DFT results

Calculations on thermal ALD of NiSi2 on Si-terminated NiSi2(111) from NiCp(NO), then SiH2Cl2 (doses: 10 Pa for 2 s then 100 Pa for 10 s, with 5 s purges) with a mean-field microkinetic model on rev-vdW-DF2 (worse than guessing on published processes) (remark: this model missed its lab check; growth from the precursor alone may be false; the model has no sink for the precursor's carbon, so any that stays limits growth; some by-products' volatility is assumed; saturation is unsure, as dense layers rebuild the surface; no growth of NiSi2, with solid Si3N4 favoured; that may be false, as this functional puts deposition too far uphill) yield a net Ni deposition per ALD cycle at 100 °C of 0.00 atoms/nm² and a net Si deposition per ALD cycle at 100 °C of 0.00 atoms/nm².
Calculations on a Ni(PF$_{3}$)$_{4}$/purge/SiH$_{3}$CH$_{3}$/purge thermal ALD cycle for Ni$_{2}$Si on δ-Ni$_{2}$Si(100) (Ni-terminated, axes ordered b < a < c) (doses: 10 Pa for 2 s then 100 Pa for 10 s, with 5 s purges) with a mean-field microkinetic model on rev-vdW-DF2 (worse than guessing on published processes) (remark: this model missed its lab check; growth from the precursor alone may be false; saturation is unsure, as dense layers rebuild the surface; unlimited, CVD-like growth from an endless supply of gas, off the film's composition) yield a net Ni deposition per ALD cycle at 200 °C of 0.54 atoms/nm² and a net Si deposition per ALD cycle at 200 °C of 1.1 atoms/nm².
With a mean-field microkinetic model on r2SCAN+rVV10//rev-vdW-DF2 (worse than guessing on published processes), we obtain for Ni(CO)$_{4}$/Si$_{2}$Cl$_{6}$/H$_{2}$ thermal ALD of NiSi (dosed in that order) on Ni/Si-terminated NiSi(111) (doses: 10 Pa for 2 s then 100 Pa for 10 s then 100 Pa for 10 s, with 5 s purges) (remark: this model missed its lab check; growth from the precursor alone may be false; the model has no sink for the precursor's carbon, so any that stays limits growth; unlimited, CVD-like growth from an endless supply of gas, off the film's composition, with solid C favoured) a net Ni deposition per ALD cycle at 300 °C of 0.98 atoms/nm², a net Si deposition per ALD cycle at 300 °C of 0.00 atoms/nm², a net Ni deposition per ALD cycle at 400 °C of 20 atoms/nm² and a net Si deposition per ALD cycle at 400 °C of 0.00 atoms/nm².